First-principles data

At the DFT-r2SCAN level, Ba$_{2}$PtAu [Amm2] (under 3 GPa pressure) shows a lowest ω$_{opt}$(Γ) (< 0 if imaginary) of 51.90 cm⁻¹.